First-principles data

Within r²SCAN+rVV10, neutral Ag_Ni (next to 6 Te) in nickel silver telluride Ni2AgTe3 in P-3m1 (36-atom supercell, referenced to the pure elements) is found to have a formation energy of 0.54 eV.
Within SevenNet-l3i5 (machine-learned potential), neutral Va_Ag in NaAg2PS4 in I-42m (32-atom supercell, referenced to the pure elements) is found to have a formation energy of 0.29 eV.